Computed values

Calculations on Fe<sub>5</sub>In<sub>2</sub>Si (Fmmm, No. 69) with PET-OMat-S (machine-learned potential) (remark: not the ground state) yield a Θ<sub>D</sub> (elastic) of 329.2 K. Calculations on ordered Mg<sub>0.5</sub>Cd<sub>0.5</sub>Te (P4/mmm, No. 123) with HSE06 yield a Θ<sub>D</sub> (elastic) of 236.6 K. Calculations on RuSi<sub>2</sub> (P4/mmm, No. 123) with PBEsol yield a Θ<sub>D</sub> (elastic) of 555.5 K. Calculations on LuSbO3 (R3m) with PBEsol yield a Θ<sub>D</sub> (elastic) of 261.2 K. Calculations on Ag<sub>2</sub>Zn<sub>2</sub>AlGaS<sub>6</sub> (P1, No. 1) with HSE06 yield a Θ<sub>D</sub> (elastic) of 304.7 K. Calculations on BeMg<sub>4</sub>Te<sub>5</sub> (I-4, No. 82) with PBEsol yield a Θ<sub>D</sub> (elastic) of 204.8 K. Calculations on ordered ScSe<sub>0.2</sub>S<sub>0.8</sub> (Immm, No. 71) with PBEsol yield a Θ<sub>D</sub> (elastic) of 470.4 K. With PBEsol, we obtain for Ba<sub>4</sub>RuAu (C2/m, No. 12) a Θ<sub>D</sub> (elastic) of 101.0 K. With HISS, we obtain for CrOs3 (Pmmn) a Θ<sub>D</sub> (elastic) of 483.6 K. Calculations on TiRu<sub>2</sub>Ni (P4/mmm, No. 123) with r2SCAN yield a Θ<sub>D</sub> (elastic) of 465.5 K. With PBEsol, we obtain for InAlB<sub>2</sub>As<sub>4</sub> (I-42m, No. 121) a Θ<sub>D</sub> (elastic) of 402.5 K. With HSE06, we obtain for ZrMo5 (Cmmm) a Θ<sub>D</sub> (elastic) of 432.9 K. Calculations on Ca<sub>3</sub>Ga (P4/mmm, No. 123) with PBEsol yield a Θ<sub>D</sub> (elastic) of 269.5 K. With MACE-MPA-0 (machine-learned potential), we obtain for In<sub>3</sub>Ga<sub>2</sub>As<sub>3</sub>Sb<sub>2</sub> (Imm2, No. 44) a Θ<sub>D</sub> (elastic) of 214.7 K. With HSE06, we obtain for Y<sub>2</sub>Sn<sub>3</sub>Si<sub>2</sub> (C2/m, No. 12) a Θ<sub>D</sub> (elastic) of 224.9 K. With r2SCAN, we obtain for Ba2Zn2In (C2/c) a Θ<sub>D</sub> (elastic) of 161.4 K.